Crystal	Symmetry	Functional	Result
monoclinic Rb3CuMn2Cl9	C2/m, #12	r²SCAN+U	nearest-neighbour Cu–Cl distance 2.34 Å; nearest-neighbour Mn–Cl distance 2.42 Å; nearest-neighbour Rb–Cl distance 3.33 Å
monoclinic Mn2(SO4)3 (manganic sulfate)	C2/c, #15	hybrid DFT (HSE06)	calculated band-gap energy 2.84 eV
hexagonal SrNi2Ge	P63/mmc, #194	DFT (r2SCAN)	CIELAB lightness L* 73; CIELAB a* (+ red, − green) 1; yellowness (b*) -3; CIELAB chroma C* 3
triclinic C22H20F4I2N4O2	P-1, #2	r²SCAN+rVV10	K0 13 GPa
YMoN3	C2/c	GW (G0W0 from r²SCAN)	calculated band-gap energy 3.09 eV
SrAu2ZnGa2	P-3m1	DFT (r2SCAN)	interband contribution to ε2 at 0.5 eV 24; interband contribution to ε2 at 0.75 eV 32; interband contribution to ε2 at 1 eV 24; interband contribution to ε2 at 1.25 eV 20; interband contribution to ε2 at 1.5 eV 17; interband contribution to ε2 at 2 eV 18
monoclinic Y2Ni2Zn3	C2/m, #12	DFT (r2SCAN)	⟨q_Bader⟩(Y) 1.56 e; ⟨q_Bader⟩(Ni) -0.98 e; ⟨q_Bader⟩(Zn) -0.38 e
hexagonal Ti4GaSbN2	P-6m2, #187	DFT (r2SCAN)	unscreened plasma frequency 4.05 eV; root mean square (RMS) electron velocity on the Fermi surface 3.32 ×10⁵ m/s; ρλ 11.2 ×10⁻¹⁶ Ω m²; minimum unscreened plasma frequency 2.05 eV; largest principal plasma frequency 4.75 eV; ρλ product along the best axis 8.27 ×10⁻¹⁶ Ω m²